Computed values

compound	space group	theory	lowest optical-branch frequency at the BZ center (negative for an imaginary mode) [cm⁻¹]	mean phonon thermal conductivity κph at a temperature of 300 K [W/m-K]	κL perpendicular to c at 300 K [W/m-K]	c-axis phonon thermal conductivity κph at T = 300 K [W/m-K]	average lattice thermal conductivity of the isotopically pure crystal at 300 K [W/m-K]
Ag1 Cd1 Cu1 Ge1 S4	I4̄, No. 82	PBEsol	44.01	2.157	2.358	1.754	2.171